r²SCAN predicts that Sr5BaO6(10-1) surface (C2/m) (top layer Sr5BaO6, then Sr5BaO6, from the bulk band edges) has an ionisation energy of 3.8 eV.